Calculations on PbCd4Se5 (space group Imm2) with DFT-r2SCAN yield a formation energy of -0.68 eV per atom.